HSE06 ΔSCF on r²SCAN+rVV10 geometries predicts that a C atom (in C3H9Si; bonded to 3 H and Si; one of 3 alike) of the adsorbed product of the step N-H* + SiMe3(NMe2) → N-SiMe3* + HNMe2 on α-cristobalite SiO2(101) with 4.9 NH2 per nm² (coverage 0.61 per nm²) (remark: its lab check passed, but had no case like this; one of several forms of this termination; the surface is metastable, as it has a lower form; the product may have lower forms) has a core-level C 1s binding energy (from the vacuum level of the adsorbate-free surface, calibrated to one measured line) of 288.61 eV.
r²SCAN+rVV10 predicts that Mo(C6H6)2 adsorbed on a full inhibitor layer of bis(dimethylamino)dimethylsilane (bound by SiMe2(NMe2)2 → SiC4H12N* + C2H6N*; 1.1 per nm²) on bare TiN(100) (1.78 nm² cell) (remark: not checked against measurements; a structure isn't fully relaxed; its electronic state is in doubt) has a molecular adsorption energy (negative if bound) of -0.71 eV.
r²SCAN+rVV10//rev-vdW-DF2 predicts that SiHF_ad → SiH_ad + F_ad on δ-Ni₂Si (100) (Ni-terminated, axes b < a < c) (remark: not checked against measurements) has a reaction energy (each species adsorbed separately) of 0.70 eV.
HSE06 gives orthorhombic CdPt₂Sr₂ (#71) (r²SCAN geometry, a < b < c setting) a ballistic conductance per area (across the (111) plane) of 0.501 ×10¹⁵ S/m².